DFT results

According to DFT-r2SCAN, the 9 O atoms (those within 4 Å of the defect) at an O vacancy holding one H (charge -1; as H on metal; the missing O was bonded to 2 In and 2 Zn; nearest metals Zn at 1.6 Å, Zn at 2.2 Å, In at 2.3 Å, In at 2.6 Å and Zn at 3.1 Å) in amorphous InGaZnO4 (remark: not checked against measurements; a learned potential made the glass; it may ionize in a larger cell; metals trap two of the electrons, and in HSE06 such forms are almost never as stable as charge +1; includes a lasting rearrangement of the glass; without the cell's charged background, about 0.2 eV higher per unit of positive charge) has a mean O 1s ΔBE (initial state, same atoms, defective minus defect-free) of 0.01 eV.